According to r2SCAN+D3(BJ), monoclinic GeS2 (space group P21/c) has an E_f of -0.47 eV per atom. Experimentally, GeS2 (phase not stated) has a formation enthalpy of -125.4 kJ/mol (298 K).
At the MACE-MPA-0 (machine-learned potential) level, orthorhombic As2Li9Sb (space group Immm) shows an E_f of -0.66 eV per atom.
At the OFR2 level, CdHg2Te3 (space group F222) (remark: doubtful: it includes the strain energy of another functional's geometry) shows an E_f of -0.07 eV per atom.
According to GGA-PBEsol, tetragonal NbSiY (space group I4/mmm) has an E_f of -0.66 eV per atom.